First-principles data

| formula | symmetry | case | theory | remark | result |
|---|---|---|---|---|---|
| beta-Si3N4 | P63/m | Hf on Si's site next to a vacancy of N, charge -1, on the N site with 3 Si at 1.73 Å, atom: Hf with 4 N at 2.05 to 2.79 Å and 2 Si at 2.55 to 2.63 Å, part of the defect | PBEsol ΔSCF on r²SCAN geometries | such values missed their lab check, which had only other elements; the frozen core may make Hf's shifts 10 to 20% too large | core-level Hf 4f binding-energy shift (relative to Hf on Si's site at charge 0) -1.21 eV |
| ZB InP | - | V(P)–Si(In), charge +1, spin 1/2, about Cs symmetry, nucleus: In with 4 P at 2.54 to 2.60 Å, 4.02 Å from the atom with the most spin | r²SCAN on HSE06 geometries | - | net spin on the atom (in its Voronoi cell) 0.026 electrons |
| adsorbate-free Ir(111) | - | C atom (bonded to O and Co; one of 2 alike) of intact adsorbed dicobalt hexacarbonyl tert-butylacetylene, coverage 0.63 per nm² | r²SCAN on r²SCAN+rVV10 geometries | partly dissociated, with a bond stretched by over 18%; at best metastable, as a reacted form is lower | Bader charge of C (ground state) 1.00 e; Bader charge of C (with the core hole, counting its charge) 0.37 e; adsorbate's gain of Bader electrons with the core hole (which overstates the charge transfer) 0.95 |
| reaction Si2H6* → 2 SiH3* on Si-terminated tetragonal WSi2(112) precovered with 9.6 CO per nm² | - | 1.24 nm² cell | optB88-vdW//rev-vdW-DF2 | the same calculation in rev-vdW-DF2 missed its lab check on clean surfaces' barriers; the layer has a lower arrangement that the search missed; the saddle has no imaginary mode on a rigid slab; the surface itself rearranges; counts from the reactant's rearranged layer; the top may be too high, as its layer is in a higher form than the reactant's; the search may have missed a lower arrangement of the layer; may include a further rebuilding of the surface; the layer is metastable; DFT didn't follow the whole path | energy of the transition state relative to the gas-phase reactant 1.05 eV; energy of the transition state less that on the clean surface, both relative to the gas 0.86 eV |
| short-circuited Pt(111)/Hf0.5Zr0.5O2(111)/Pt(111) capacitor with the film in the ferroelectric Pca2_1 phase | - | 6 cation planes thick, ordered alloy, fcc Pt strained to fit the film, abrupt single-domain model, polarization counted from cubic fluorite, with 1 O added for each outermost cation at its top interface, polarized away from the top interface | r²SCAN+rVV10 | not checked against measurements; an electrode reconstructed | out-of-plane zero-field polarization of the structure in the film's middle (counted from cubic fluorite) 24.7 μC/cm²; electric displacement field in the film's middle 22.6 μC/cm²; out-of-plane strain in the film's middle (relative to the bulk at the same in-plane lattice) 0.1 % |
| gas-phase dissociative electron attachment e⁻ + InCpMe2 → InCpMe + CH3⁻ | - | - | CCSD(T)//ωB97X-D3(BJ) | not checked against measurements | thermochemical threshold energy at 0 K 2.45 eV |
| gas-phase dissociative ionization e⁻ + WCp(NO) → WCp⁺ + NO + 2 e⁻ | - | - | CCSD(T)//ωB97X-D3(BJ) | not checked against measurements; a large triples correction; a ground state's spin is unsure | thermochemical threshold energy at 0 K 10.13 eV |
| amorphous In-Ga-O with In:Ga = 1:2 | - | Ga atom (bonded to 5 O; 2.33 Å from the defect) at an O vacancy with one H 4.3 Å away (charge +1; as H on metal; the missing O was bonded to 1 In and 2 Ga; the metals nearest to the vacant site are Ga at 1.9 Å, In at 2.0 Å, Ga at 2.3 Å, In at 2.9 Å and Ga at 3.5 Å) | HSE06 on r²SCAN geometries | such values missed their lab check; a learned potential made the glass | quadrupole coupling C_Q of ⁷¹Ga 10.1 MHz |